Computed values

DFT-PBEsol predicts that Ni2Co3Si5 (C2/m, No. 12) (lattice fixed to that of Co3Pt2Si5) has a density of states within about 0.2 eV of the Fermi level of 0.523 states/eV per atom.
DFT-r2SCAN gives GaHgCuIr (I-4m2, No. 119) a density of states within about 0.2 eV of the Fermi level of 0.356 states/eV per atom and a mean Fermi velocity of 6.704 10⁵ m/s.
mBEEF gives Fe5Cr3 (Cmmm, No. 65) ((001) biaxial strain, ε = +1%) (remark: doubtful) a density of states within about 0.2 eV of the Fermi level of 0.824 states/eV per atom, a spin polarisation near the Fermi level of -40.44 % and a largest spin moment on one atom of 2.396 μB.
MS0 gives SnNb2 (I4/mmm, No. 139) a density of states within about 0.2 eV of the Fermi level of 0.448 states/eV per atom and a mean Fermi velocity of 4.664 10⁵ m/s.
SOGGA gives NiPdCo (Imm2, No. 44) ((001) biaxial strain, ε = +1.6%) a density of states within about 0.2 eV of the Fermi level of 0.944 states/eV per atom, a mean Fermi velocity of 3.179 10⁵ m/s, a spin polarisation near the Fermi level of -69.00 %, a largest spin moment on one atom of 1.880 μB, an energy relative to the unstrained cell of 6.884 meV/atom and a mean in-plane stress, positive in tension of 5.800 GPa.
PBEsol+SOC gives LiMg2La (Fm-3m) a density of states within about 0.2 eV of the Fermi level of 0.611 states/eV per atom.
BEEF-vdW predicts that Cu2Ni5 (Immm, No. 71) has a density of states within about 0.2 eV of the Fermi level of 1.402 states/eV per atom, a spin polarisation near the Fermi level of -74.32 % and a largest spin moment on one atom of 0.551 μB.
DFT-PBEsol predicts that Ni4Pt3Mn (P4/mmm, No. 123) (remark: not the ground state) has a density of states within about 0.2 eV of the Fermi level of 1.453 states/eV per atom, a spin polarisation near the Fermi level of -20.09 %, a largest spin moment on one atom of 3.307 μB, a magnetocrystalline anisotropy (positive for an easy axis) of 0.288 meV/atom, a magnetocrystalline anisotropy per volume (positive for an easy axis) of 3.686 MJ/m³ and an orbital moment of the most magnetic element of 0.005 μB.
DFT-HSE06 gives Pd8Mo (I4/mmm, No. 139) (+1.5% (001) biaxial strain, out-of-plane dimension fixed) (remark: doubtful: the average over energy may be far from the value at the Fermi level itself, and can even change the other way) a density of states within about 0.2 eV of the Fermi level of 0.490 states/eV per atom.
optB88-vdW predicts that ReSSe (R3m, No. 160) has a density of states within about 0.2 eV of the Fermi level of 0.975 states/eV per atom and a mean Fermi velocity of 2.418 10⁵ m/s.
DFT-r2SCAN gives CuGeBiSe (R3m) a density of states within about 0.2 eV of the Fermi level of 0.102 states/eV per atom.
DFT-PBEsol gives Rh8Ru (I4/mmm, No. 139) ((001) biaxial strain, ε = +2%) a density of states within about 0.2 eV of the Fermi level of 1.143 states/eV per atom, an energy relative to the unstrained cell of 15.85 meV/atom and a mean in-plane stress, positive in tension of 9.237 GPa.
vdW-DF2 predicts that CoRuMo (P63/mmc, No. 194) (+2.25% [1-100] uniaxial strain) has a density of states within about 0.2 eV of the Fermi level of 0.839 states/eV per atom, an energy relative to the unstrained cell of 6.364 meV/atom and a uniaxial stress, positive in tension of 6.398 GPa.
DFT-PBEsol gives BaCaTaNbO6 (F-43m) (+3% uniaxial strain along [001], other dimensions held) a density of states within about 0.2 eV of the Fermi level of 0.262 states/eV per atom, an energy relative to the unstrained cell of 12.24 meV/atom and a uniaxial stress, positive in tension of 9.646 GPa.
DFT (LDA) gives Sr2Pd4As3 (I-4m2) (at 4 GPa) a density of states within about 0.2 eV of the Fermi level of 0.471 states/eV per atom.
LAK predicts that CrNb5 (Cmmm, No. 65) has a density of states within about 0.2 eV of the Fermi level of 1.195 states/eV per atom.